First-principles data

| crystal | case | theory | remark | average interatomic distance in the bonds that stretch [angstrom] |
|---|---|---|---|---|
| Ge(100)-(2×1)-H phase with all dimers doubly occupied as H–Ge–Ge–H | band of the Ge-H stretch of GeH bonded to three Ge (3 modes per cell) at the reacting site before the step Ge-H* + MoO2Cl2 → Ge-MoO2Cl* + HCl, 1.3 nm² per periodic cell | rev-vdW-DF2 | - | 1.557 |
| amorphous SiO<sub>2</sub> slab bearing 4.1 OH per square nanometer of surface | band of the antisymmetric C-H stretch of CH2 bonded to C and Si (mixed with the antisymmetric C-H stretch of CH2 bonded to two C; one mode per cell) at the reacting site after the step O-H* + Si(nPr)Cl3 → O-Si(nPr)Cl2* + HCl, 1.5 nm² per periodic cell | rev-vdW-DF2 | one small patch, and a learned potential made the glass; the product may have lower forms | 1.106 |